DFT results

Sb₄S₂Te₃Se (Pm, monoclinic) by LDA (remark: doubtful: it includes the strain energy of another functional's geometry) → formation enthalpy -0.22 eV atom⁻¹